Calculated properties

rhombohedral Ag8CrGa7O16 [R-3m]
functional: DFT-HSE06
formation enthalpy: -1.32 eV atom⁻¹

K2AuSb [Cmcm], interstitial H
functional: the study of a defect (r²SCAN+rVV10, against HSE06's band edges)
defect formation energy (DFE) with EF at the center of the band gap, under defect-favoring growth conditions: 1.48 eV

Pd20Te7 [R-3], (0001) surface
functional: r²SCAN+rVV10
surface energy per unit area: 1.15 J/m^2

cubic CdCu2S8Sn3 [P4_332]
functional: DFT-HSE06
calculated direct gap Eg^dir: 1.86 eV
calculated band gap in the presence of spin-orbit coupling: 1.63 eV